## rutile O2Ti, fluorine-on-oxygen substitution, charge 0, spin 1/2, about Cs symmetry, nucleus: Ti with 6 O at 1.92 to 2.00 Å, 3.5 Å from the atom with the most spin
DD-PBE0 on HSE06 geometries results
remark: not checked against measurements
quadrupole coupling eQVzz/h of ⁴⁷Ti: -12.6 MHz